formula & space group & system & theory & electron affinity (EA) [eV] \\
\hline
hexagonal K6AsBi(11-20) surface & #187 & thickness t = 11.9 Å & HSE & 2.18 \\